First-principles data

* zirconium titanium tin sulfide (ZrTi2SnS8) (P2): DFT (LDA) DOS within ~0.4 eV of E_F 0.189 states/eV per atom
* chromium molybdenum boride (CrMoB4) (P6/mmm): DFT-HSE06 DOS within ~0.4 eV of E_F 0.242 states/eV per atom, electron spin polarization in an energy window around E_F 16.76 %, highest spin moment of any atom 2.539 μB
* intermetallic ZrTiIr4Cu2 (P4/mmm), external pressure of 4 GPa: vdW-DF2 DOS within ~0.4 eV of E_F 0.728 states/eV per atom
* intermetallic W2Rh2CoAl5 (P1), ordered, space group Cm: DFT-PBEsol DOS within ~0.4 eV of E_F 0.440 states/eV per atom, relative energy E_rel (reference: C2/m ordering) 0.901 meV per atom
* Sn4SSe6Te (P3m1), +1.5% uniaxial strain along [11-20]: rVV10 DOS within ~0.4 eV of E_F 0.256 states/eV per atom, energy difference ΔE with respect to the unstrained lattice 1.239 meV per atom, uniaxial stress (tension positive) 0.939 GPa
* SnCu3O4 (Amm2): DFT-PBEsol DOS within ~0.4 eV of E_F 0.577 states/eV per atom, relative energy E_rel (reference: I-42m ordering) 11.32 meV per atom
* yttrium copper indium germanide (Y6Cu6InGe2) (C2/m), external pressure of 15 GPa: DFT-HSE06 DOS within ~0.4 eV of E_F 0.447 states/eV per atom
* intermetallic Zr8Ir5RhPd2 (Cm), lattice parameters set to Zr8Ir5RhCo2 values: HISS DOS within ~0.4 eV of E_F 0.506 states/eV per atom
* intermetallic Co6Fe3Al2In (Immm), -1.5% uniaxial deformation along [100]: DFT-r2SCAN DOS within ~0.4 eV of E_F 0.477 states/eV per atom, electron spin polarization in an energy window around E_F -22.64 %, highest spin moment of any atom 2.990 μB, energy difference ΔE with respect to the unstrained lattice 2.182 meV per atom, uniaxial stress (tension positive) -4.040 GPa
* intermetallic Co6NiTa2Sn2 (P3m1): BEEF-vdW DOS within ~0.4 eV of E_F 1.185 states/eV per atom
* Pu3Al (P4mm), +2.4% biaxial strain in the (001) plane: GAM DOS within ~0.4 eV of E_F 2.509 states/eV per atom, highest spin moment of any atom 4.933 μB
* Li2Sn3SiTe6 (C2/m): TASK DOS within ~0.4 eV of E_F 0.327 states/eV per atom